Simulation summary

crystal; symmetry; case; functional; remark; result
GaAl; R-3m; Pb substituting for Ga, 1 in 25; PBEsol; -; "lattice parameter a 2.880 Å; length of lattice vector c 14.46 Å; avg. dopant–NN distance (12 neighbors) 3.024 Å; relative change in volume per atom 2.003 %"
MoGeSi; Pmn2_1; -; r2SCAN; -; electronic DOS in a window of about ±0.4 eV centered on the Fermi energy 0.105 states/eV per atom
Fe3PtPd2; P4/mmm; (110) surface, 5.8 Å film; PBE; -; surface energy γ 1.88 J m-2
ordered Sn0.375Si0.125Ge0.5; P-43m; Sb dopant on a Sn site (SbSn), 1/12 substitution; PBE+D3(BJ); doubtful; electronic DOS in a window of about ±0.4 eV centered on the Fermi energy 0.141 states/eV per atom